Simulation summary

Crystal	System	Method	Remark	Result
Si0.5Ge0.5(100)-(2×1) with one Cl per dimer atom	etch step (*Si)GeCl3 + Cl(g) → *Si• + GeCl4(g) (Cl• breaking the last Ge-Si back bond, from the Ge side; once the site has reacted with 2 Cl2), four-coordinate germanium site, initial bond distances 2.17, 2.18 and 2.19 Å to chlorine and 2.53 Å to silicon, 1.22 nm² cell	transition-state theory on r2SCAN+rVV10	this method missed its lab check on barriers; a lower path may exist; includes the strain of a crowded layer; one random arrangement of the alloy; semilocal DFT tends to lower or remove radicals' barriers	log10 of the rate constant of crossing the barrier in s⁻¹ (from the adsorbed state, 25 °C) 5.1; log10 of the rate constant of crossing the barrier in s⁻¹ (from the adsorbed state, 250 °C) 8.2; log10 of the rate constant of crossing the barrier in s⁻¹ (from the adsorbed state, 600 °C) 9.9
clean InSb (110)	reaction Ga(C2H5)3(g) → Ga(C2H5)2* + C2H5* (dissociative adsorption; Ga(C2H5)2 goes to the Sb atom and C2H5 to the In atom) at two bonded surface atoms (bare In and bare Sb), lateral cell area of 1.80 nm²	transition-state theory on r2SCAN+rVV10	this method missed its lab check on barriers	log10 of the rate constant of crossing the barrier in s⁻¹ (from the adsorbed state, 300 °C) 9.8; log10 of the rate constant of crossing the barrier in s⁻¹ (from the adsorbed state, 400 °C) 10.1; log10 of the rate constant of crossing the barrier in s⁻¹ (from the adsorbed state, 500 °C) 10.4
amorphous SiO2 with an OH coverage of 4.1 nm⁻²	etch step (*O)2Si(OH)2 + HF(g) → (*O)SiF(OH)2 + *OH (HF breaking the Si-O back bond), 1.45 nm² cell, Si site starting with 1.60, 1.63, 1.64 and 1.64 Å bonds to O	transition-state theory on HSE06-D3(BJ)//r2SCAN+rVV10	r2SCAN+rVV10 missed its lab check on barriers; one patch of a glass that a learned potential made; one site of one small amorphous model; the surface is metastable, as it has a lower form	log10 of the rate constant of crossing the barrier in s⁻¹ (from the adsorbed state, 25 °C) -9.2; log10 of the rate constant of crossing the barrier in s⁻¹ (from the adsorbed state, 250 °C) 0.1; log10 of the rate constant of crossing the barrier in s⁻¹ (from the adsorbed state, 600 °C) 5.1
six-coordinated surface site of ScF3(100)	ligand transfer F* + AlCl(CH3)2 → CH3* + AlFCl(CH3), which hands CH3 to a top Sc atom (originally bonded to 6 F), A = 1.62 nm² per surface cell	transition-state theory on rev-vdW-DF2//r2SCAN+rVV10	r2SCAN+rVV10 missed its lab check on barriers; a higher saddle may lie on the way; the products lie above the transition state	log10 of the rate constant of crossing the barrier in s⁻¹ (from the start of the path, 150 °C) 5.4; log10 of the rate constant of crossing the barrier in s⁻¹ (from the start of the path, 250 °C) 6.7; log10 of the rate constant of crossing the barrier in s⁻¹ (from the start of the path, 350 °C) 7.7
hydroxylated wurtzite ZnO(0001), with 5.6 bridging OH per nm²	reaction O-H* + O-InMe2* → (O)2InMe* + CH4 (later ligand exchange; following O-H* + InMe3 → O-InMe2* + CH4; the grafted In is bonded to one O and one OH of the surface), 1.08 nm² cell	transition-state theory on r2SCAN+rVV10	this method missed its lab check on barriers; may be largely strain; the polar slab has an unscreened field	log10 of the rate constant of crossing the barrier in s⁻¹ (from an intermediate, 100 °C) 2.7; log10 of the rate constant of crossing the barrier in s⁻¹ (from an intermediate, 200 °C) 4.9; log10 of the rate constant of crossing the barrier in s⁻¹ (from an intermediate, 300 °C) 6.3; log10 of the rate constant of crossing the barrier in s⁻¹ (from an intermediate, 400 °C) 7.3
otherwise adsorbate-free Si(001)-2×1 at −1.5% in-plane strain	reaction SiH3* → SiH2* + H* (decomposition of an adsorbed fragment; the group's H moves to a surface Si atom that is three or more bonds from its site, and its Si atom bonds to a surface Si atom that is two bonds from its site) at the two atoms of one dimer (Si-SiH3 and Si-H), lateral cell area of 2.29 nm²	transition-state theory on HSE06-D3(BJ)//r2SCAN+rVV10	r2SCAN+rVV10 missed its lab check on barriers; a bare dimer is flat rather than buckled in some state; a spin crossing wasn't calculated; its electronic state is in doubt	log10 of the rate constant of crossing the barrier in s⁻¹ (400 °C) 4.8; log10 of the rate constant of crossing the barrier in s⁻¹ (600 °C) 6.6; log10 of the rate constant of crossing the barrier in s⁻¹ (800 °C) 7.7; log10 of the rate constant of crossing the barrier in s⁻¹ (1000 °C) 8.5
bare GaP(110)	etch step *GaF2 + F2(g) → *GaF2-F + F (on 1 P), where F is shared with Ga (F2 splitting its F-F bond; once the site has reacted with 2 F2), 1.25 nm² cell	transition-state theory on r2SCAN+rVV10	not checked against measurements; a barrierless path may exist; a higher saddle may lie on the way; a lower path may exist; a surface atom is also pulled from its site; the molecule first splits at other atoms; the saddle covers only a later part of the step	log10 of the rate constant of crossing the barrier in s⁻¹ (from the start of the path, 25 °C) 3.6; log10 of the rate constant of crossing the barrier in s⁻¹ (from the start of the path, 250 °C) 7.5; log10 of the rate constant of crossing the barrier in s⁻¹ (from the start of the path, 600 °C) 9.5
otherwise adsorbate-free Ge(001)-(2×1)	reaction PCl2* → PCl* + Cl* (decomposition of an adsorbed fragment; the group's Cl moves to a surface Ge atom that is two bonds from its site, and its P atom bonds to a surface Ge atom that is bonded to its site) at neighbouring atoms of two dimers in one row (Ge-PCl2 and Ge-Cl), lateral cell area of 2.56 nm²	transition-state theory on rev-vdW-DF2//r2SCAN+rVV10	r2SCAN+rVV10 missed its lab check on barriers; a spin crossing wasn't calculated	log10 of the rate constant of crossing the barrier in s⁻¹ (300 °C) 7.8; log10 of the rate constant of crossing the barrier in s⁻¹ (400 °C) 8.5; log10 of the rate constant of crossing the barrier in s⁻¹ (500 °C) 9.1
hydroxylated α-Al2O3(0001) (15.3 bridging OH nm⁻²)	reaction O-H* + O-Ti(OH)3* → (O)2Ti(OH)2* + H2O (condensation; following O-H* + TiCl4 → O-TiCl3* + HCl and then O-TiCl3* + H2O → O-TiCl2(OH)* + HCl and then O-TiCl2(OH)* + H2O → O-TiCl(OH)2* + HCl and then O-TiCl(OH)2* + H2O → O-Ti(OH)3* + HCl; the grafted Ti is bonded to one O and two OH of the surface), lateral cell size 1.37 nm²	transition-state theory on rev-vdW-DF2//r2SCAN+rVV10	not checked against measurements; the products lie above the transition state	log10 of the rate constant of crossing the barrier in s⁻¹ (100 °C) 6.7; log10 of the rate constant of crossing the barrier in s⁻¹ (200 °C) 8.0; log10 of the rate constant of crossing the barrier in s⁻¹ (300 °C) 8.8; log10 of the rate constant of crossing the barrier in s⁻¹ (400 °C) 9.4
AlN(10-10) with NH2 on every surface Al and H on every surface N, one per atom	reaction N-AlMe(OiPr)* + NH2 → N-Al(NH2)(OiPr)* + Me (ligand's substitution by a radical; following N-H* + AlMe2(OiPr) → N-AlMe(OiPr)* + CH4; the grafted Al is bonded to one N and one NH2 of the surface), lateral cell area of 0.93 nm²	transition-state theory on rev-vdW-DF2//r2SCAN+rVV10	not checked against measurements	log10 of the rate constant of crossing the barrier in s⁻¹ (from the adsorbed state, 300 °C) 2.4; log10 of the rate constant of crossing the barrier in s⁻¹ (from the adsorbed state, 400 °C) 3.9
bare Al(111)	reaction AlMe2* → AlMe* + Me* (further dissociation; following AlMe3 → AlMe2* + Me*; the grafted Al is bonded to two Al of the surface), 1.10 nm² cell	transition-state theory on r2SCAN+rVV10	not checked against measurements	log10 of the rate constant of crossing the barrier in s⁻¹ (100 °C) 7.6; log10 of the rate constant of crossing the barrier in s⁻¹ (200 °C) 8.5; log10 of the rate constant of crossing the barrier in s⁻¹ (300 °C) 9.0; log10 of the rate constant of crossing the barrier in s⁻¹ (400 °C) 9.4
TiN(111) capped by a complete NH layer occupying the next N layer's sites	reaction N-TiCl3* + N2H4 → N-TiCl2(NHNH2)* + HCl (co-reactant's ligand exchange; following N-H* + TiCl4 → N-TiCl3* + HCl; the grafted Ti is bonded to one N and two NH of the surface), lateral cell area of 0.93 nm²	transition-state theory on r2SCAN+rVV10	this method missed its lab check on barriers; the products lie above the transition state	log10 of the rate constant of crossing the barrier in s⁻¹ (from the adsorbed state, 400 °C) 2.1
otherwise adsorbate-free InAs(110) surface	reaction C2H5* + H* → C2H6(g) (recombinative desorption) at two bonded surface atoms (In-C2H5 and As-H), lateral cell area of 1.57 nm²	transition-state theory on r2SCAN+rVV10	this method missed its lab check on barriers	log10 of the rate constant of crossing the barrier in s⁻¹ (400 °C) 2.5; log10 of the rate constant of crossing the barrier in s⁻¹ (550 °C) 4.4; log10 of the rate constant of crossing the barrier in s⁻¹ (700 °C) 5.7
β-Si3N4(0001) with NH2 and NH coverages of 6.0 and 6.0 nm⁻²	etch step (*N)2(*NH)HfF + HF(g) + H2O(g) → (*N)2HfF2···*NH2 + H2O(g) (HF adding across the Hf-N back bond (to *NH), with H2O as the proton's relay; Hf in place of the reacting Si atom; the site also has a dative bond to *NH), 1.50 nm² slab model	transition-state theory on rev-vdW-DF2//r2SCAN+rVV10	r2SCAN+rVV10 missed its lab check on barriers	log10 of the rate constant of crossing the barrier in s⁻¹ (from the adsorbed state, 25 °C) 3.2; log10 of the rate constant of crossing the barrier in s⁻¹ (from the adsorbed state, 250 °C) 7.5; log10 of the rate constant of crossing the barrier in s⁻¹ (from the adsorbed state, 600 °C) 9.8
ZrF4 (β polymorph), (-111) surface	ligand transfer F* + AlH(CH3)2 → H* + AlF(CH3)2, which hands H to a top Zr atom (originally bonded to 6 F), A = 1.80 nm² per surface cell	transition-state theory on r2SCAN+rVV10	this method missed its lab check on barriers; a higher saddle may lie on the way; a lower path may exist; the products lie above the transition state	log10 of the rate constant of crossing the barrier in s⁻¹ (from the adsorbed state, 150 °C) 6.3; log10 of the rate constant of crossing the barrier in s⁻¹ (from the adsorbed state, 250 °C) 7.6; log10 of the rate constant of crossing the barrier in s⁻¹ (from the adsorbed state, 350 °C) 8.5
clean copper (100) surface	reaction AlMe3 → AlMe2* + Me* (dissociative adsorption), lateral cell area of 1.01 nm²	transition-state theory on rev-vdW-DF2//r2SCAN+rVV10	r2SCAN+rVV10 missed its lab check on barriers; the saddle may be that of another motion	log10 of the rate constant of crossing the barrier in s⁻¹ (from the adsorbed state, 100 °C) 9.1; log10 of the rate constant of crossing the barrier in s⁻¹ (from the adsorbed state, 200 °C) 9.8; log10 of the rate constant of crossing the barrier in s⁻¹ (from the adsorbed state, 300 °C) 10.4; log10 of the rate constant of crossing the barrier in s⁻¹ (from the adsorbed state, 400 °C) 10.7
amorphous Ta2O5 with 4.7 OH/nm²	reaction O-Ti(NMe2)3* + H2O → O-Ti(NMe2)2(OH)* + HNMe2 (co-reactant's ligand exchange; following O-H* + Ti(NMe2)4 → O-Ti(NMe2)3* + HNMe2; the grafted Ti is bonded to two O and one OH of the surface), lateral cell area of 1.27 nm²	transition-state theory on HSE06-D3(BJ)//r2SCAN+rVV10	r2SCAN+rVV10 missed its lab check on barriers; a barrierless path may exist; a higher saddle may lie on the way; a lower path may exist; one patch of a glass that a learned potential made; other bonds change too	log10 of the rate constant of crossing the barrier in s⁻¹ (from the adsorbed state, 100 °C) 9.7; log10 of the rate constant of crossing the barrier in s⁻¹ (from the adsorbed state, 200 °C) 10.6; log10 of the rate constant of crossing the barrier in s⁻¹ (from the adsorbed state, 300 °C) 11.3; log10 of the rate constant of crossing the barrier in s⁻¹ (from the adsorbed state, 400 °C) 11.7
otherwise clean Si(001)-2×1 with one C atom replacing the atom at the nearest equivalent top site not bonded to the site	reaction SiH3* → SiH2* + H* (decomposition of an adsorbed fragment; the group's H moves to a surface Si atom that is three or more bonds from its site) at the two atoms of one dimer (Si-SiH3 and Si-H), lateral cell area of 2.36 nm²	transition-state theory on RPBE//r2SCAN+rVV10	r2SCAN+rVV10 missed its lab check on barriers; a bare dimer is flat rather than buckled in some state; a lower path may exist; a spin crossing wasn't calculated; a structure isn't fully relaxed; its electronic state is in doubt	log10 of the rate constant of crossing the barrier in s⁻¹ (400 °C) 4.7; log10 of the rate constant of crossing the barrier in s⁻¹ (600 °C) 6.5; log10 of the rate constant of crossing the barrier in s⁻¹ (800 °C) 7.7; log10 of the rate constant of crossing the barrier in s⁻¹ (1000 °C) 8.5
hydroxylated β-Ga2O3(010), with 5.8 terminal OH and 5.8 bridging OH per nm²	reaction O-In(acac)2* + H2O → O-In(OH)(acac)* + Hacac (co-reactant's ligand exchange; following O-H* + In(acac)3 → O-In(acac)2* + Hacac; the grafted In is bonded to one O and two OH of the surface), 1.37 nm² cell	transition-state theory on ωB97M-V//r2SCAN+rVV10	r2SCAN+rVV10 missed its lab check on barriers; a higher saddle may lie on the way; a lower path may exist; the barrier may be largely the molecule's release from another site; the reference surface relaxed to a lower form	log10 of the rate constant of crossing the barrier in s⁻¹ (from the adsorbed state, 400 °C) 0.7
otherwise adsorbate-free GaSb(110) surface	reaction CH3* + H* → CH4(g) (recombinative desorption) at two bonded surface atoms (Ga-CH3 and Sb-H), lateral cell area of 1.58 nm²	transition-state theory on r2SCAN+rVV10	this method missed its lab check on barriers	log10 of the rate constant of crossing the barrier in s⁻¹ (400 °C) 3.1; log10 of the rate constant of crossing the barrier in s⁻¹ (550 °C) 4.9; log10 of the rate constant of crossing the barrier in s⁻¹ (700 °C) 6.1
clean (111)A surface of InP with 2×2 reconstruction	reaction GaCl3(g) → GaCl2* + Cl* (dissociative adsorption; GaCl2 goes to the P atom and Cl to the In atom) at two bonded surface atoms (bare In and bare P), lateral cell area of 1.80 nm²	transition-state theory on HSE06-D3(BJ)//r2SCAN+rVV10	r2SCAN+rVV10 missed its lab check on barriers	log10 of the rate constant of crossing the barrier in s⁻¹ (from the adsorbed state, 400 °C) 11.7; log10 of the rate constant of crossing the barrier in s⁻¹ (from the adsorbed state, 550 °C) 11.8; log10 of the rate constant of crossing the barrier in s⁻¹ (from the adsorbed state, 700 °C) 11.9